Within r2SCAN, trigonal Zr₄N in P3̄m1 is found to have a net moment of 0.00 μB/atom. cubic Al₅Se₈ in F4̄3m was studied in PBEsol, where its net moment equals 0.00 μB/atom. rhombohedral Sc₃InSe₆ in R3 was studied in r2SCAN0, where its net moment equals 0.00 μB/atom. Within r2SCAN+rVV10, CsPrCdTe3 in Cmcm (remark: 4f moments left out) is found to have a net moment of 0.00 μB/atom. orthorhombic HfMoMn in Imma was studied in r2SCAN, where its net moment equals 0.00 μB/atom. triclinic Rb₄TiO₄ in P1̄ was studied in r2SCAN, where its net moment equals 0.00 μB/atom. tetragonal Th₂TlH₄ in I4/mcm was studied in r2SCAN+rVV10, where its net moment equals 0.00 μB/atom. Within r2SCAN+D4, orthorhombic YTe₅ in Cmcm is found to have a net moment of 0.00 μB/atom. orthorhombic Ca₅Al₂Sb₆ in Pbam was studied in r2SCAN, where its net moment equals 0.00 μB/atom. Within r2SCAN, rhombohedral Ca₂Rh₃Si in R3̄m is found to have a net moment of 0.00 μB/atom. monoclinic BiTe₂Se₆ in C2/m was studied in vdW-DF-cx, where its net moment equals 0.00 μB/atom. LiAlMo2O8 in P-1 was studied in HSEsol, where its net moment equals 0.00 μB/atom. monoclinic BaW₂O₆ in C2/m was studied in r2SCAN+U (remark: the magnetic order is undecided), where its net moment equals 0.22 μB/atom. orthorhombic Ag₂Au₃Zn₃ in Immm was studied in PBEsol, where its net moment equals 0.00 μB/atom. Within r2SCAN, monoclinic BaAlBO₄ in P2₁/c is found to have a net moment of 0.00 μB/atom. Within r2SCAN, monoclinic Mn₂TaSe₆ in C2/m is found to have a net moment of 0.77 μB/atom.